{"formula": "clean Si0.5Ge0.5(001)-(2×1) surface, pseudomorphically strained to Si (−2.0% strain)", "case": "reaction SiH3CH3(g) → SiH2CH3* + H* (dissociative adsorption) at the two atoms of one dimer (bare Ge and bare Ge), 2.36 nm² surface cell", "xc": "r²SCAN+rVV10", "remark": "one random arrangement of the alloy", "transition-state interatomic distance of the Si–Ge bond made in the reaction [Å]": 3.05, "transition-state interatomic distance of the H–Ge bond made in the reaction [Å]": 1.59, "transition-state interatomic distance of the Si–H bond broken in the reaction [Å]": 2.09, "lower bound on the magnitude of the imaginary frequency at the transition state [cm⁻¹]": 195}
{"formula": "clean Ge(001)-(2×1)", "case": "reaction SiH2Cl2(g) → SiHCl2* + H* (dissociative adsorption) at neighbouring atoms of two dimers in one row (bare Ge and bare Ge), 2.56 nm² surface cell", "xc": "r²SCAN+rVV10", "transition-state interatomic distance of the Si–Ge bond made in the reaction [Å]": 2.70, "transition-state interatomic distance of the H–Ge bond made in the reaction [Å]": 1.89, "transition-state interatomic distance of the Si–H bond broken in the reaction [Å]": 1.64, "lower bound on the magnitude of the imaginary frequency at the transition state [cm⁻¹]": 100}